| formula | system | functional | remark | reaction energy (each species adsorbed separately) [eV] |
|---|---|---|---|---|
| reaction Ru(Me-amd)2* → Ru(Me-amd)* + Me-amd* on Ru(10-15) | Me-amd: N,N'-dimethylacetamidinate | optB88-vdW//rev-vdW-DF2 | this method puts whole depositions too far uphill | -0.42 |